r2SCAN+rVV10 predicts that a free-standing (100) film of 8 cation layers cut from polar orthorhombic (Pca21) HfO2 (polar axis c, bare) (remark: not checked against measurements) has a mean bond length in cation layer 1 (counted from the surface, mean of both faces) of 2.047 Å, a mean bond length in cation layer 2 (counted from the surface, mean of both faces) of 2.110 Å, a mean bond length in cation layer 3 (counted from the surface, mean of both faces) of 2.124 Å and a mean bond length in cation layer 4 (counted from the surface, mean of both faces) of 2.128 Å.